Task: estimate the HISS result for V$_6$IrGa in #200.
Answer: theoretical VBM–CBM gap 0.00 eV

Q: What does DFT (PBEsol) give for CaTl$_2$Te$_4$ in #66?
A: The theoretical VBM–CBM gap is 0.00 eV.